Compound, Symmetry, Method, Calculated band gap [eV]
GeO₃Ti, Amm2, DFT-LDA, 2.0